Simulation summary

formula & space group & system & theory & result \\
\hline
ordered Ga0.375Al0.625As & R3m & on the lattice of Ga3Al5P8 & r2SCAN meta-GGA & mean distance to the nearest neighbour 2.368 Å; mean distance from the As site to its 4 nearest neighbours 2.368 Å \\
Sc3Y2GaN6 & P3m1 & on the lattice of Sc3In2GaN6 & r2SCAN meta-GGA & mean distance to the nearest neighbour 2.058 Å; mean distance from the Y site to its 4 nearest neighbours 2.185 Å \\
LaFeF6 & Fm-3m & +1.6% biaxial strain in the (110) plane, other dimensions held & HSE06 hybrid DFT & mean distance to the nearest neighbour 2.003 Å; shortest distance from Fe to its first shell of neighbours 1.949 Å; longest distance from Fe to its first shell of neighbours 1.962 Å \\
Hf3SSe4Te & P3m1 & +1% uniaxial strain along [11-20], other dimensions held & r²SCAN+D3(BJ) & mean distance to the nearest neighbour 2.662 Å; shortest distance from Te to its first shell of neighbours 2.867 Å; longest distance from Te to its first shell of neighbours 2.875 Å \\
LuSbSe & I4/mmm & on the lattice of ScSbSe & DFT (PBEsol) & mean distance to the nearest neighbour 2.782 Å; mean distance from the Lu site to its 9 nearest neighbours 3.018 Å \\
Hf2Cr3Mn & R-3m & +3.6% uniaxial strain along [11-20], other dimensions held & r2SCAN meta-GGA & mean distance to the nearest neighbour 2.627 Å; shortest distance from Mn to its first shell of neighbours 2.481 Å; longest distance from Mn to its first shell of neighbours 2.503 Å \\
vanadium ditelluride (VTe2) & P-6m2 & on the lattice of MoTe2 & r²SCAN+rVV10 & mean distance to the nearest neighbour 2.693 Å; mean distance from the V site to its 6 nearest neighbours 2.693 Å \\
PtRu3 & Pm-3m & on the lattice of PtCu3 & r2SCAN meta-GGA & mean distance to the nearest neighbour 2.605 Å; mean distance from the Ru site to its 12 nearest neighbours 2.605 Å \\
w-boron nitride & P63mc & +1.12% shear strain between [1-100] and [11-20] & r2SCAN meta-GGA & mean distance to the nearest neighbour 1.555 Å; shortest distance from N to its first shell of neighbours 1.555 Å; longest distance from N to its first shell of neighbours 1.576 Å \\
RhSn2 & I4/mcm & +3% biaxial strain in the (110) plane, other dimensions held & r2SCAN meta-GGA & mean distance to the nearest neighbour 2.843 Å; shortest distance from Rh to its first shell of neighbours 2.829 Å; longest distance from Rh to its first shell of neighbours 2.940 Å \\
Hf2Si2SeS & P4mm & on the lattice of Hf2Ge2SeS & r2SCAN meta-GGA & mean distance to the nearest neighbour 2.699 Å; mean distance from the Si site to its 8 nearest neighbours 2.697 Å \\
zirconium(IV) sulfide (ZrS2) & R-3m & +3% biaxial strain in the (0001) plane, other dimensions held & r²SCAN+D3(BJ) & mean distance to the nearest neighbour 2.589 Å; shortest distance from S to its first shell of neighbours 2.589 Å; longest distance from S to its first shell of neighbours 2.589 Å \\
Mg2Cd2ZnTe5 & R3m & +2.25% shear strain between [0001] and [1-100] & DFT (PBEsol) & mean distance to the nearest neighbour 2.741 Å; shortest distance from Mg to its first shell of neighbours 2.768 Å; longest distance from Mg to its first shell of neighbours 2.797 Å \\
ordered In0.75Al0.25P & R3m & +1.5% shear strain between [11-20] and [0001] & DFT (PBEsol) & mean distance to the nearest neighbour 2.469 Å; shortest distance from P to its first shell of neighbours 2.358 Å; longest distance from P to its first shell of neighbours 2.556 Å \\
Ir3Au & R-3m & +2% biaxial strain in the (0001) plane, other dimensions held & r2SCAN meta-GGA & mean distance to the nearest neighbour 2.721 Å; shortest distance from Ir to its first shell of neighbours 2.691 Å; longest distance from Ir to its first shell of neighbours 2.898 Å \\
Mg2Si & Fm-3m & +2% biaxial strain in the (111) plane, other dimensions held & r2SCAN meta-GGA & mean distance to the nearest neighbour 2.744 Å; shortest distance from Si to its first shell of neighbours 2.744 Å; longest distance from Si to its first shell of neighbours 2.787 Å \\
Hg2InAlI4 & P1 & +2.25% biaxial strain in the (001) plane, other dimensions held & DFT (PBEsol) & mean distance to the nearest neighbour 2.755 Å; shortest distance from Al to its first shell of neighbours 2.538 Å; longest distance from Al to its first shell of neighbours 2.587 Å \\
α-titanium & - & +1% uniaxial strain along [11-20], other dimensions held & r2SCAN meta-GGA & mean distance to the nearest neighbour 2.874 Å; shortest distance from Ti to its first shell of neighbours 2.874 Å; longest distance from Ti to its first shell of neighbours 2.965 Å \\
LaYCu2Al6 & Amm2 & on the lattice of LaYCu2In6 & r2SCAN meta-GGA & mean distance to the nearest neighbour 2.760 Å; mean distance from the Al site to its first shell of neighbours 2.620 Å \\
FeCu2Ga4 & I4/mmm & - & r2SCAN meta-GGA & mean distance to the nearest neighbour 2.445 Å; lattice constant a 4.027 Å; lattice constant c 11.96 Å; mean distance from the Ga site to its 11 nearest neighbours 2.666 Å \\
Pt3In2S2 & R-3m & on the lattice of Rh3In2S2 & r2SCAN meta-GGA & mean distance to the nearest neighbour 2.476 Å; mean distance from the Pt site to its 2 nearest neighbours 2.345 Å \\
NbWSiC3 & P3m1 & +1.6% biaxial strain in the (10-10) plane, other dimensions held & r2SCAN meta-GGA & mean distance to the nearest neighbour 1.996 Å; shortest distance from Nb to its first shell of neighbours 2.068 Å; longest distance from Nb to its first shell of neighbours 2.128 Å \\
Li2MgTiSe4 & P2/m & on the lattice of Li2MgZrSe4 & r2SCAN meta-GGA & mean distance to the nearest neighbour 2.666 Å; mean distance from the Ti site to its 6 nearest neighbours 2.619 Å \\
AgBiS & Pnma & on the lattice of AgSbS & r2SCAN meta-GGA & mean distance to the nearest neighbour 2.510 Å; mean distance from the Bi site to its 4 nearest neighbours 2.913 Å \\